Computed values

## gaseous MnMe(CO)3, name: tricarbonyl(methyl)manganese
ωB97M-V without VV10//ωB97X-D3(BJ) results
remark: a ground state's spin is unsure
dipole moment: 1.82 D

## Be + N system (two neutral atoms in free space), lowest state identified, negative values mean the nitrogen end is negative
scalar-relativistic r2SCAN results
dipole moment (1.2 Å apart): -4.76 D
dipole moment (1.3 Å apart): -3.83 D

## gaseous nPrCOOH, name: butyric acid
ωB97M-V without VV10//ωB97X-D3(BJ) results
dipole moment: 1.54 D
mean static electronic polarizability: 8.67 Å³

## gaseous GaH3(OMe2), name: (dimethyl ether)trihydridogallium
ωB97M-V without VV10//ωB97X-D3(BJ) results
dipole moment: 4.10 D

## Mg + Ga system (two neutral atoms in free space), lowest state identified, negative values mean the gallium end is negative
scalar-relativistic r2SCAN results
dipole moment (1.8 Å apart): -1.87 D
dipole moment (2 Å apart): -0.98 D
dipole moment (2.2 Å apart): -1.18 D
dipole moment (2.4 Å apart): -1.28 D
dipole moment (2.6 Å apart): -1.31 D

## gaseous LaCp3(CO)
PBE0-D3(BJ) results
dipole moment: 0.77 D
HOMO energy: -5.92 eV
calculated HOMO-LUMO gap: 4.21 eV
zero-point energy: 675.8 kJ/mol
standard entropy at 298 K: 563 J/(mol K)
harmonic wavenumber of the strongest infrared band: 781 cm-1

## gaseous BMe3
PBE0-D3(BJ) results
dipole moment: 0.00 D
HOMO energy: -8.50 eV
calculated HOMO-LUMO gap: 8.29 eV
zero-point energy: 295.4 kJ/mol
standard entropy at 298 K: 322 J/(mol K)
harmonic wavenumber of the strongest infrared band: 1324 cm-1

## gaseous Ga(hfac)3, from the crystal with space group P21/c, 4 formula units per primitive cell, hypothetical packing copied from the Cr analogue
rev-vdW-DF2 results
dipole moment: 0.17 D
lowest harmonic wavenumber: 4 cm-1
mean Ga-O bond length: 1.975 Å

## gaseous Ru(C2H4)(CO)4, name: tetracarbonyl(ethylene)ruthenium
ωB97M-V without VV10//ωB97X-D3(BJ) results
dipole moment: 0.84 D

## gaseous SiHF2SiCl3
ωB97X-D3(BJ) results
dipole moment: 1.07 D

## Zr + Pt system (two neutral atoms in free space), lowest state identified, negative values mean the platinum end is negative
scalar-relativistic r2SCAN results
dipole moment (1.4 Å apart): -0.20 D
dipole moment (1.5 Å apart): -0.43 D
dipole moment (1.6 Å apart): -0.65 D
dipole moment (1.8 Å apart): -1.17 D
dipole moment (2 Å apart): -1.91 D

## gaseous IrCp(CO)(SMe2)
PBE0-D3(BJ) results
dipole moment: 2.87 D
HOMO energy: -5.08 eV
calculated HOMO-LUMO gap: 4.74 eV
zero-point energy: 448.8 kJ/mol
standard entropy at 298 K: 467 J/(mol K)
harmonic wavenumber of the strongest infrared band: 2026 cm-1

## Pd + Bi system (two neutral atoms in free space), lowest state identified, negative values mean the bismuth end is negative
scalar-relativistic r2SCAN results
dipole moment (0.9 Å apart): 0.64 D
dipole moment (1 Å apart): 0.89 D
dipole moment (1.1 Å apart): 0.61 D
dipole moment (1.2 Å apart): 0.87 D
dipole moment (1.3 Å apart): 1.20 D
dipole moment (1.4 Å apart): 0.86 D

## gaseous Zr(OMe)4(thf), thf: tetrahydrofuran
PBE0-D3(BJ) results
dipole moment: 2.34 D
HOMO energy: -7.14 eV
calculated HOMO-LUMO gap: 6.87 eV
zero-point energy: 745.9 kJ/mol
standard entropy at 298 K: 661 J/(mol K)
harmonic wavenumber of the strongest infrared band: 1206 cm-1

## gaseous SnMe2(OH), name: hydroxodimethyltin
ωB97M-V without VV10//ωB97X-D3(BJ) results
dipole moment: 1.91 D

## gaseous B(NHtBu)3
PBE0-D3(BJ) results
dipole moment: 0.01 D
HOMO energy: -6.05 eV
calculated HOMO-LUMO gap: 5.78 eV
zero-point energy: 1106.8 kJ/mol
standard entropy at 298 K: 606 J/(mol K)
harmonic wavenumber of the strongest infrared band: 1533 cm-1

## gaseous ZnEtBr, name: bromo(ethyl)zinc
ωB97M-V without VV10//ωB97X-D3(BJ) results
dipole moment: 2.59 D

## gaseous HfCl3(StBu)
PBE0-D3(BJ) results
dipole moment: 2.97 D
HOMO energy: -7.55 eV
calculated HOMO-LUMO gap: 5.34 eV
zero-point energy: 333.8 kJ/mol
standard entropy at 298 K: 503 J/(mol K)
harmonic wavenumber of the strongest infrared band: 1177 cm-1

## gaseous RuH(cymene)Cl, cymene: p-cymene
ωB97X-D3(BJ) results
dipole moment: 6.47 D

## gaseous Pt(CH3O)(MeCp)(CH3)2
ωB97X-D3(BJ) results
dipole moment: 3.32 D

## gaseous Hf(CH2Ph)Cl3
PBE0-D3(BJ) results
dipole moment: 3.54 D
HOMO energy: -6.88 eV
calculated HOMO-LUMO gap: 4.92 eV
zero-point energy: 318.0 kJ/mol
standard entropy at 298 K: 485 J/(mol K)
harmonic wavenumber of the strongest infrared band: 377 cm-1

## Sc + Zr system (two neutral atoms in free space), lowest state identified, negative values mean the zirconium end is negative
scalar-relativistic r2SCAN results
dipole moment (2 Å apart): -1.30 D
dipole moment (2.2 Å apart): -0.18 D

## gaseous SiCl3OCH(CH3)2
ωB97X-D3(BJ) results
dipole moment: 2.37 D

## gaseous Ru(SiH2Cl)Cl(CO)3
ωB97X-D3(BJ) results
dipole moment: 2.46 D

## gaseous Al(CH3CH(CH3)O)(SiH3)(CH3)
ωB97X-D3(BJ) results
dipole moment: 0.62 D

## gaseous SiF3(OCH2CF3)
PBE0-D3(BJ) results
dipole moment: 2.16 D
HOMO energy: -10.04 eV
calculated HOMO-LUMO gap: 9.62 eV
zero-point energy: 153.2 kJ/mol
standard entropy at 298 K: 421 J/(mol K)
harmonic wavenumber of the strongest infrared band: 1201 cm-1

## gaseous Ir(MeCp)(C2H4), name: (ethylene)(methylcyclopentadienyl)iridium
ωB97M-V without VV10//ωB97X-D3(BJ) results
dipole moment: 1.85 D

## Be + Se system (two neutral atoms in free space), lowest state identified, negative values mean the selenium end is negative
scalar-relativistic r2SCAN results
dipole moment (0.8 Å apart): 1.02 D
dipole moment (0.9 Å apart): 0.25 D
dipole moment (1 Å apart): -0.88 D
dipole moment (1.1 Å apart): -2.05 D
dipole moment (1.2 Å apart): -2.91 D
dipole moment (1.3 Å apart): -3.47 D

## gaseous Ru(HCOO)Cp
ωB97X-D3(BJ) results
dipole moment: 1.80 D

## gaseous Ca(Me-amd)2, Me-amd: N,N'-dimethylacetamidinato
PBE0-D3(BJ) results
dipole moment: 0.02 D
HOMO energy: -5.27 eV
calculated HOMO-LUMO gap: 4.87 eV
zero-point energy: 685.9 kJ/mol
standard entropy at 298 K: 568 J/(mol K)
harmonic wavenumber of the strongest infrared band: 1577 cm-1

## gaseous VOCl3
ωB97X-D3(BJ) results
dipole moment: 0.34 D

## gaseous Co(CO)2, name: dicarbonylcobalt
ωB97M-V without VV10//ωB97X-D3(BJ) results
dipole moment: 0.00 D